Calculated properties

1. heavily doped Ge (Fd-3m) with Mg substituting for 1.56% of the host atoms (6.8×10²⁰ cm⁻³), periodic neutral impurities, r2SCAN lattice of the undoped host, spin-orbit coupling neglected, conduction band minimum taken at the L point: LAK on r2SCAN geometries (remark: not checked against measurements) Fermi level below the valence band edge (undoped host with as many holes in jellium) 0.483 eV
2. P-4m2 Si₃Ge with 3.8×10²⁰ Tl atoms/cm³ occupying 1.04% of the Si positions, ordered alloy, charge-neutral dopants repeated periodically, Si_2Ge_2-coordinated site, cell at the pristine-host r2SCAN lattice, site symmetry mm2 (C2v), spin-orbit omitted: r²SCAN (remark: not checked against measurements; another form is close in energy, and other methods may prefer it) Fermi level below the valence band edge 0.159 eV, Fermi level below the conduction band edge 0.575 eV
3. GaAlAs2 (P-4m2) with Mg on 3.12% of the Al sites (3.4×10²⁰ cm⁻³), ordered alloy, periodic array of neutral dopants, at the undoped r2SCAN lattice, no spin-orbit coupling: LAK on r2SCAN geometries (remark: not checked against measurements) Fermi level below the valence band edge (undoped host with as many holes in jellium) 0.120 eV
4. GaP (F-43m) with Mg on 3.12% of the Ga sites (7.7×10²⁰ cm⁻³), periodic array of neutral dopants, at the undoped r2SCAN lattice, no spin-orbit coupling: LAK on r2SCAN geometries (remark: not checked against measurements) Fermi level below the valence band edge (undoped host with as many holes in rigid bands) 0.208 eV, density of states at the Fermi level (undoped host with as many holes in rigid bands) 5.7e+21 per eV per cm³
5. phosphorus-doped γ-InSe, R3m, with P substituting for 6.25% of the Se atoms (1.1×10²¹ /cm³), bulk layered crystal, periodic neutral dopants, site beside 3 In (lower half of its layer, along z), undoped r2SCAN+rVV10 lattice, site symmetry 3m, no SOC: r2SCAN on r2SCAN+rVV10 geometries (remark: not checked against measurements; another form is close in energy, and other methods may prefer it) Fermi level below the valence band edge (undoped host with as many holes in jellium) 0.462 eV
6. heavily doped InSb (F-43m) with 3.12% substitution of In by Ca ([Ca] = 4.5×10²⁰ cm⁻³), ordered neutral dopants, r2SCAN+rVV10 lattice parameters of the pristine host, spin-orbit coupling neglected: HSE06 on r2SCAN geometries (remark: not checked against measurements) Fermi level below the valence band edge (undoped host with as many holes in rigid bands) 0.203 eV, density of states at the Fermi level (undoped host with as many holes in rigid bands) 3.5e+21 per eV per cm³
7. F-43m AlAs with [C_As] = 1.4×10²¹ cm⁻³ (6.25% of As sites), without spin-orbit coupling, periodic arrangement of neutral dopant atoms, undoped bulk r2SCAN cell dimensions: HSE06 on r2SCAN geometries (remark: not checked against measurements) Fermi level below the valence band edge (undoped host with as many holes in rigid bands) 0.238 eV, density of states at the Fermi level (undoped host with as many holes in rigid bands) 8.6e+21 per eV per cm³
8. F-43m SiGe with [Mg_Si] = 1.5×10²¹ cm⁻³ (6.25% of Si sites), ordered alloy, periodic dopants in charge state q = 0, undoped lattice parameters from r2SCAN, w/o SOC: TASK on r2SCAN geometries (remark: not checked against measurements) Fermi level below the valence band edge (undoped host with as many holes in rigid bands) 0.744 eV, density of states at the Fermi level (undoped host with as many holes in rigid bands) 7e+21 per eV per cm³
9. InSb (F-43m) with Zn on 6.25% of the In sites (9.0×10²⁰ cm⁻³), periodic array of neutral dopants, at the undoped r2SCAN+rVV10 lattice, no spin-orbit coupling: r²SCAN (remark: not checked against measurements) Fermi level below the valence band edge (undoped host with as many holes in jellium) 0.305 eV
10. 2H-MoTe₂:As (P63/mmc, [As] = 2.6×10²⁰ cm⁻³, 1% of Te sites), bulk layered structure, periodically repeated neutral impurities, r2SCAN+rVV10 lattice of the pure host, spin-orbit coupling not included: TASK on r2SCAN+rVV10 geometries (remark: not checked against measurements) Fermi level below the valence band edge (undoped host with as many holes in rigid bands) 0.090 eV, density of states at the Fermi level (undoped host with as many holes in rigid bands) 5.7e+21 per eV per cm³
11. F-43m BP with [Ge_P] = 2.7×10²¹ cm⁻³ (6.25% of P sites), without spin-orbit coupling, periodic arrangement of neutral dopant atoms, undoped bulk r2SCAN cell dimensions: HSE06 on r2SCAN geometries (remark: not checked against measurements) Fermi level below the valence band edge (undoped host with as many holes in jellium) 0.577 eV